- Ge8Te7Se (R3m): r2SCAN r2SCAN electron-phonon coupling constant λ at a doping of 0.05 holes per atom 0.332, Allen–Dynes log-average phonon frequency (0.05 holes/atom, r2SCAN) 8.7 meV, anisotropic T_c at a doping of 0.05 holes per atom (r2SCAN) 0.1 K, superconducting T_c at 0.05 holes/atom (r2SCAN) 0.1 K
- BaAg2SnS4 (I222): r2SCAN r2SCAN electron-phonon coupling constant λ at a doping of 0.05 holes per atom 0.218, Allen–Dynes log-average phonon frequency (0.05 holes/atom, r2SCAN) 10.9 meV, anisotropic T_c at a doping of 0.05 holes per atom (r2SCAN) 0.0 K, superconducting T_c at 0.05 holes/atom (r2SCAN) 0.0 K
- ordered CuInSe0.5S1.5 (C2): r2SCAN r2SCAN electron-phonon coupling constant λ at a doping of 0.05 holes per atom 0.116, Allen–Dynes log-average phonon frequency (0.05 holes/atom, r2SCAN) 11.7 meV, anisotropic T_c at a doping of 0.05 holes per atom (r2SCAN) 0.0 K, superconducting T_c at 0.05 holes/atom (r2SCAN) 0.0 K
- Rb2HgGeTe4 (I-42m): r2SCAN r2SCAN electron-phonon coupling constant λ at a doping of 0.05 holes per atom 0.375, Allen–Dynes log-average phonon frequency (0.05 holes/atom, r2SCAN) 6.6 meV, anisotropic T_c at a doping of 0.05 holes per atom (r2SCAN) 0.2 K, superconducting T_c at 0.05 holes/atom (r2SCAN) 0.2 K
- zinc-blende GaAs (F-43m): r2SCAN r2SCAN electron-phonon coupling constant λ at a doping of 0.05 holes per atom 0.218, Allen–Dynes log-average phonon frequency (0.05 holes/atom, r2SCAN) 17.8 meV, anisotropic T_c at a doping of 0.05 holes per atom (r2SCAN) 0.0 K, superconducting T_c at 0.05 holes/atom (r2SCAN) 0.0 K
- BiSbTe3 (R3m): r2SCAN r2SCAN electron-phonon coupling constant λ at a doping of 0.05 holes per atom 0.332, Allen–Dynes log-average phonon frequency (0.05 holes/atom, r2SCAN) 7.3 meV, anisotropic T_c at a doping of 0.05 holes per atom (r2SCAN) 0.0 K, superconducting T_c at 0.05 holes/atom (r2SCAN) 0.0 K